Simulation summary

crystal, system, functional, remark, +1/0 trap level above the valence band edge of 4H-SiC [eV]
C on Si's site near the interface of SiO2 on 4H-SiC(11-20), 2.3 Å into the 4H-SiC from interface 1, HISS, one site in one model; the same calculation in HSE06 missed its lab check, 0.00